First-principles data

According to r2SCAN+SOC, a neutral tantalum vacancy in TaW4Ir5 (space group P4/mmm) (40 atoms per supercell) has a near-Fermi-level density of states (DOS, window half-width ≈ 0.4 eV) of 0.551 states/eV per atom.